DFT results

r²SCAN gives triclinic TaGa4Mg3Ag8F28 (P1, No. 1) an atomic volume of 13 Å^3/atom.
r2SCAN+rVV10 predicts that tetragonal GaLaSi (I4_1md, No. 109) has an atomic volume of 22 Å^3/atom.
r²SCAN gives hexagonal SnPdLa (P-62m, No. 189) a rigidity modulus of 41 GPa and a Young's modulus E of 107 GPa.
r²SCAN gives orthorhombic Fe2LuBC (Cmcm, No. 63) a density of 9.06 g cm⁻³, a ΔE vs. competing phases of 68 meV/atom, a cohesive energy (E_coh) of 5.82 eV atom⁻¹ and a density of states at the Fermi level of 0.30 per eV per atom.
r²SCAN gives PdSb2O6 (P-31m) a magnetic moment of 0.0 μB per atom.
r²SCAN predicts that Al2SiO5 (Pnnm) has an electron effective mass for density of states calculations of 0.47 m_e, a hole density-of-states effective mass of 4.32 m_e, a smallest splitting between the lowest and next conduction bands near the conduction band minimum of 1.90 eV, a minimum directional electron effective mass of 0.46 m_e, an electron effective mass in the heaviest direction of 0.49 m_e and an energy of the lowest opposite-spin conduction state above the conduction band minimum of 0.00 eV.
r2SCAN+rVV10 gives trigonal GdCa2O3 (10-11) (P-3m1, No. 164) a surface energy per unit area of 1.1 J m-2.
an optimally tuned hybrid with spin-orbit coupling predicts that zircon-type HfSiO4 has a calculated bandgap energy of 8.5 eV. In the lab, HfSiO4 (amorphous) shows a band gap of 6.0 eV.
r²SCAN gives orthorhombic Cu3MgLa3 (130) (Cmcm, No. 63) a CH4 adsorption energy ΔE_ads in the molecular state from r2SCAN of -0.19 eV.
r2SCAN+rVV10 predicts that hexagonal Al3ReY2 (P6_3/mmc, No. 194) has a rigidity modulus of 69 GPa and a Young's modulus E of 171 GPa.
r2SCAN+U predicts that orthorhombic VCu3O6 (Cmc2_1, No. 36) has a largest atomic magnetic moment of 0.70 μB, a magnetisation μ_0M of 0.00 T and an energetic preference for ferromagnetism over the lowest-lying alternative ordering of -1 meV per magnetic atom.
r²SCAN predicts that Rb2Pd3S4 (Fddd) has a bulk modulus B of 26 GPa.
r²SCAN gives rhombohedral Sr24V15O64As (R3m, No. 160) a formation energy per atom of -3.1 eV atom⁻¹.
r²SCAN gives orthorhombic PtCa3Sr (001) (Pbcm, No. 57) a work function Φ of 2.6 eV.
r2SCAN+rVV10 gives monoclinic BaSn2O4H2 (P2_1/m, No. 11) a bulk modulus B of 33 GPa.
r²SCAN gives tetragonal Sn3PdBa (I4mm, No. 107) a magnetic moment of 0.0 μB per atom.